Compound & Symmetry & System & Functional & Theoretical band gap Eg [eV] & expt. \\
\hline
ZnWO4 & P2/c & - & GLLB-SC & 4.80 & - \\
BaSnS₂ & - & (010) thin film, thickness ≈ 12 Å & HSE06@PBE & 2.43 & - \\
half-Heusler ZrCoBi (110) & - & 4.4 Å thick film & PBE & 0.18 & - \\
Bi & - & (112̄0) thin film, about 12 Å thick, with tin in place of the outermost bismuth & LDA & 0.00 & - \\
In₆Ga₆AsP₂Sb₉ & #1 & - & LDA & 0.00 & - \\
B2NP & R3m & - & GLLB-SC & 0.49 & - \\
beta-Ga2O3 & C2/m & - & LDA & 2.17 & band gap 4.9 eV (bulk) \\
KSb & P21/c & - & HSE06@PBE & 1.06 & band gap 0.9 eV \\